Computed values

bare Co(0001), surface Co atom (bonded to 9 Co, and to 2 C and Mo of the adsorbate; 0.3 Å above the adsorbate-free surface's top heavy atom) beside intact adsorbed Mo(C6H6)2, coverage 1.19 per nm² | PBEsol ΔSCF on r2SCAN+rVV10 geometries (remark: its lab check passed, but had no case like this; partly dissociated, with a bond stretched by over 18%; its calibration, in a metal, may not carry over; about the mean of a spin-split line) | core-level Co 2p3/2 binding energy (from the Fermi level, calibrated to one measured line) 778.22 eV